Simulation summary

Within r2SCAN, LaPd6Cu6 [Immm] is found to have a mean interband contribution to Im ε between 800 and 2500 nm of 36.5, a spectrally averaged (700–1350 nm) volume-normalised absorption of a small nanosphere in water of 5.5 μm² per μm³ and a spectrally averaged (400–700 nm) volume-normalised absorption of a small nanosphere in water of 16.0 μm² per μm³.
Within r²SCAN+rVV10, Hf₆C₅ [C2/m] is found to have a mean interband contribution to Im ε between 800 and 2500 nm of 16.0, a spectrally averaged (700–1350 nm) volume-normalised absorption of a small nanosphere in water of 7.2 μm² per μm³ and a spectrally averaged (400–700 nm) volume-normalised absorption of a small nanosphere in water of 14.3 μm² per μm³.
Within r2SCAN, CaTaB₄ [Pbam] is found to have a mean interband contribution to Im ε between 800 and 2500 nm of 16.7, a spectrally averaged (700–1350 nm) volume-normalised absorption of a small nanosphere in water of 6.3 μm² per μm³ and a spectrally averaged (400–700 nm) volume-normalised absorption of a small nanosphere in water of 13.0 μm² per μm³.
Within r2SCAN, D019 Ti₃In is found to have a mean interband contribution to Im ε between 800 and 2500 nm of 46.6, a spectrally averaged (700–1350 nm) volume-normalised absorption of a small nanosphere in water of 5.7 μm² per μm³ and a spectrally averaged (400–700 nm) volume-normalised absorption of a small nanosphere in water of 14.9 μm² per μm³.